Simulation summary

crystal; symmetry; system; method; remark; result
conversion of [Hf(C2O4)2(OH)2(H2O)]²⁻ and C2H2O4 to [Hf(C2O4)3(H2O)2]²⁻ and H2O in the aqueous phase; -; ligand, in any protonation state: oxalate; r2SCAN-D4/SMD//B3LYP-D4 with 12 explicit outer waters; not checked against measurements, and ωB97M-V/SMD's mean absolute error on binding constants is 2.5 log units; logarithm of the equilibrium constant (log_10 K) at 25 °C 11.4
reaction Al(C2H5)3* → Al(C2H5)2* + C2H5* on Al-terminated RuAl(100) precovered with 1.9 chd per nm²; -; 1.61 nm² cell, chd: 1,3-cyclohexadiene; rev-vdW-DF2; the barrier may be too high, as the path starts above the reactants' lowest state; "breaking Al-C bond distance at the TS 2.58 Å; imaginary frequency of the transition state (magnitude, rigid slab) 58 cm^-1; net charge on the adsorbate at the saddle point (Bader partitioning) -1.01 e; E_ZPE(TS) − E_ZPE(IS) -0.04 eV"
SiCl4 adsorbate on the CoSi(100) slab with mixed Co–Si termination and a pre-existing adlayer of 3.4 CO units per nm²; -; periodic surface cell of 1.17 square nanometres; RPBE//rev-vdW-DF2; the same calculation in rev-vdW-DF2 missed its lab check on clean surfaces; "binding energy to the surface (negative if bound) 0.24 eV; change in adsorption energy relative to the clean surface (positive = weaker binding) -0.02 eV"
nitrogen vacancy near the interface of (1-100)-oriented GaN with SiO2; -; 1.7 Å from the interface 1 plane, in GaN, coordinated to 4 Ga; hybrid DFT (HSE06); "one site in one model; shallow levels aren't counted; the defect moves or rebonds away from this site; includes a wider rearrangement of the stack; its rebonding leaves an atom further out short of a bond"; "stable charge state at the VBM of GaN 3 e; q (EF at GaN CBM) 1 e"
amorphous GeSe2; -; one triplet O2 molecule; r2SCAN+rVV10; "not checked against measurements; a learned potential made the glass; the search can miss sites where the gas takes an electron or reacts; in some cells the top is approximate, as no saddle converged"; "median permeation barrier over 5 cells (highest point on the lowest-barrier path through the glass, relative to the free gas) 0.40 eV; activation energy for permeation with ZPE correction (peak of the most favourable route through the glass, measured from the free gas, median across 5 cells) 0.42 eV; migration barrier from the lowest-energy site to the highest saddle point on the most favorable path through the glass, median across 5 simulation cells 0.66 eV; median ZPE-corrected diffusion barrier over 5 cells, from the most stable site to the highest point of the easiest path through the amorphous network 0.67 eV"
amorphous InGaO_x (In/Ga = 3/1); -; "O atom (bonded to 2 In and 1 Ga; 3.26 Å from the defect) at an O vacancy (charge +2; the missing O was bonded to 2 In and 1 Ga; nearest metals Ga at 2.0 Å, In at 2.5 Å, In at 3.0 Å, In at 3.2 Å and Ga at 3.4 Å)"; HSE06 on r2SCAN geometries; "such values missed their lab check; a learned potential made the glass; includes a lasting rearrangement of the glass"; ¹⁷O NMR quadrupolar coupling parameter C_Q 5.58 MHz
orthorhombic Si2CN4; Aea2; Cr_C defect; DD-RSH-CAM; this method missed its lab check on levels; full width at half maximum of the emission band at 300 K for hole capture at charge -1 0.63 eV
MoCl5 adsorbate on a clean In0.5Ga0.5As(110) substrate; -; non-dissociative adsorption, θ = 0.69 nm⁻²; r2SCAN+rVV10; "partly dissociated, with a bond stretched by over 18%; the alloy is an ordered stand-in"; "shortest Cl(adsorbate)-In(surface) bond length 2.68 Å; shortest Mo(adsorbate)-As(surface) bond length 2.54 Å; shortest Cl(adsorbate)-Ga(surface) bond length 2.35 Å; largest change in Mo-Cl bond length on adsorption 0.421 Å"
amorphous Si40O70 cell representing SiOₓ at x = 1.75; -; one HF molecule, lowest-energy interstitial site of one cell, centre 2.57 Å from the nearest pristine host atom, shortest contact with the host H···O 1.64 Å; PBE0-D3(BJ) on r2SCAN+rVV10 geometries; "not checked against measurements; the glass is a bond-switching model"; ΔE_sol (free gas → dissolved state, negative if exothermic) -0.42 eV
Ge(111) surface with each topmost Ge atom bonded to one H atom; -; "etch step (*Ge)2GeF2 + H2O(g) → (*Ge)GeF2(OH) + *GeH (H2O breaking the Ge-Ge back bond; once the site has reacted with 1 HF), lateral cell size: 1.25 nm²"; r2SCAN+rVV10; -; "bond length d_Ge–O in the product for the bond formed in the reaction 1.78 Å; bond length d_Ge–H in the product for the bond formed in the reaction 1.52 Å"
an extra Co atom in amorphous Zn2SiO4; -; mean over cells' lowest sites; DFT (r2SCAN); "not checked against measurements; a learned potential made the glass; charge or spin leaves the guest in some cells"; (2+/0) thermodynamic transition level above the valence band edge 2.29 eV
initially bare rutile SnO2(110), after replacing 0.8 O per nm² by S; -; in-plane supercell area: 1.29 nm2; r2SCAN+rVV10; sensitive to the slab's thickness; "E_HOMO of the slab's top half (vs. vacuum level) -7.22 eV; E_CBM − E_vac for the slab's top half -6.41 eV"
gaseous triplet Pt((CH3)3CNH)F5; -; -; ωB97X-D3(BJ); "a species has a lower, rearranged form; a species is a high-lying triplet, not what would really form"; dipole moment μ 9.45 D
amorphous In-Zn oxide (In:Zn = 1:3); -; "O atom (bonded to 4 Zn; 3.71 Å from the defect) at two interstitial H from a split H2 (charge 0; as one H on metal and a hydroxyl; the metals nearest to either H are Zn at 1.6 Å, Zn at 1.7 Å, Zn at 2.5 Å, Zn at 2.5 Å and In at 2.7 Å)"; HSE06 on r2SCAN geometries; "such values missed their lab check; a learned potential made the glass; includes a lasting rearrangement of the glass"; ¹⁷O NMR quadrupolar coupling parameter C_Q 2.45 MHz
isolated Pt adatom on strained W(110) (in-plane εxx = εyy = −1.5%); -; -; r2SCAN+rVV10; -; "d_min(adatom–W) at the lowest-energy adsorption site 2.52 Å; height above the topmost atom of the clean surface at the most stable adsorption site 1.93 Å; Bader charge in the most favourable adsorption site -0.78 e; abs(μ_spin) on the adatom (Hirshfeld, lowest site) 0.00 μ_B"
one Ga atom on free-standing monolayer 1H-MoTe2 with one Te vacancy in the upper face; -; -; rev-vdW-DF2 on r2SCAN+rVV10 geometries; the same calculation in r2SCAN+rVV10 missed its lab check; "depth of the deepest binding site below the free-atom energy (positive if bound) 3.15 eV; ETS − E_free atom for penetration through the sheet 0.27 eV; most favourable site energy, adatom on the perfect sheet taken as zero -1.92 eV; relative energy of the pass-through transition state (zero: adatom on pristine sheet) 1.51 eV"
OH-terminated amorphous HfO2 (6.7 OH nm⁻²); -; Si atom (bonded to F and 3 C) of intact adsorbed SiMe3F, coverage 0.84 × 10¹⁴ cm⁻²; r2SCAN+rVV10; one small patch, and a learned potential made the glass; "interatomic distance between bonded Si and F atoms 1.65 Å; shortest Si–C bond length 1.85 Å; largest bond length d(Si–C) 1.86 Å; perpendicular height above the outermost heavy atom of the adsorbate-free substrate 0.0 Å"
Mg-doped polar orthorhombic ZrO2 (Pca2₁) with Mg on 6.25% of cation sites and charge-compensating vacancies on 3.12% of O sites; -; Zr30Mg2O62 SQS supercell, one configuration, matched to the polar phase's (111) plane at 0% biaxial strain, own lowest-energy orientation; HSE06 on r2SCAN+rVV10 geometries; not checked against measurements; film energy relative to the polar orthorhombic phase (Pca2_1) film -1.2 meV per formula unit
single In atom adsorbed on Au(111); -; -; r2SCAN+rVV10; -; "shortest interatomic distance to Au at the top of the lowest hopping barrier 2.78 Å; saddle-point height over the outermost atom of the clean surface, lowest-energy hopping path 2.31 Å; q_Bader at the saddle point of the easiest hop 0.59 e; absolute Hirshfeld spin moment of the adatom at the saddle point of the easiest hop 0.00 μ_B"
clean MgO(100) slab; -; C atom (bonded to 2 F and C) of intact adsorbed hexafluorobutadiene, coverage 0.71 × 10¹⁴ cm⁻²; r2SCAN on r2SCAN+rVV10 geometries; at best metastable, as a reacted form is lower; ground-state q_Bader(C) 1.04 e
cubic Y2O3; -; Hf_Y-Hf_Y pair, charge -1, spin 1/2, on the Y site with 6 O at a mean 2.28 Å and the Y site with 6 O at a mean 2.28 Å, about C1 symmetry, nucleus: Y with 6 O at 2.22 to 2.40 Å, 3.8 Å from the atom with the most spin; hybrid DFT (HSE06); "hardly checked against measurements for such a metal; the orbital term is left out, and may be large; the isotropic part lacks core polarization"; "isotropic HFCC of ⁸⁹Y -26.8 MHz; ⁸⁹Y dipolar hyperfine coupling constant T (A∥ = A_iso + 2T) -3.05 MHz"
the gas-phase insertion ScBr3 + GeH2 → Sc(GeH2Br)Br2; -; -; CCSD(T)//ωB97X-D3(BJ); "the same calculation in ωB97M-V missed its lab check on transition metals' reaction enthalpies; the bond is only partly broken in the product"; ΔrH(298 K) -151.6 kJ mol⁻¹
SiH4 adsorbed on a Ni/Si-terminated NiSi(111) slab already carrying 1.9 Me-amd per nm²; -; 1.54 nm² cell, Me-amd: N,N'-dimethylacetamidinate; rev-vdW-DF2; "this method missed its lab check on clean surfaces; an adsorbed state may be short-lived; the search may have missed a lower arrangement of the layer"; binding energy to the surface (negative if bound) -0.28 eV
wurtzite AlN; -; Mn_Al defect, net magnetization 2 μB (q = +2), 3 μB (q = +1); hybrid DFT (HSE06); -; "(2+/1+) thermodynamic transition level above the valence band edge 0.72 eV; (2+/1+) thermodynamic transition level below the conduction band edge 4.87 eV"